First-principles data

Compound	Space group	Functional	HSE06+SOC band gap [eV]	VB-edge spin splitting Δv from HSE06 [meV]	Coefficient of the k-linear term in the valence-band-edge spin splitting calculated with HSE06 [eV Å]	Rashba contribution to the spin texture at the valence band edge (HSE06) [%]	Fraction of the valence-band-edge spin texture along a single axis (HSE06) [%]	Overall uniaxial spin fraction at the valence band maximum in HSE06 [%]
triclinic TeSe3O	P1, No. 1	HSE06 with spin-orbit coupling	1.70	90	0.44	40	99	99